Calculated properties

Ti$_{2}$PbBaO$_{6}$ [#38] (in the BaPbZr$_{2}$O$_{6}$ lattice) was studied in GGA-PBEsol, where its average distance from each atom to its closest neighbor equals 2.019 Å and its average distance from the Ti site to its 6 nearest neighbors equals 2.105 Å.

Ru$_{3}$TiO$_{8}$ [#71] ((001) plane strained biaxially by +1.6%) was studied in revPBE, where its DOS within ~0.4 eV of E$_{F}$ equals 0.697 states/eV per atom.